DFT results

Formula, Space group, Method, Remark, ΔHf [eV/atom]
InAlO3, Cm, r2SCAN, -, -2.46
CoNiSn4, "P4/mmm, tetragonal", PBE, doubtful: it includes the strain energy of another functional's geometry, -0.09
ordered PbS0.375Se0.625, "Pmm2, orthorhombic", PBEsol, -, -0.54
HfTi2NbO8, Cmmm, PBE, doubtful: it includes the strain energy of another functional's geometry, -3.07
In7N2P3As2, "Imm2, orthorhombic", PET-OMat-S (machine-learned potential), -, -0.04
ordered Ge0.8125Si0.1875, "Cm, monoclinic", PBEsol, -, 0.02
Cu4SbAs, P4mm, AM05, doubtful: it includes the strain energy of another functional's geometry, 0.07
Bi2RuAlO6, "P4/mmm, tetragonal", PBE, -, -1.34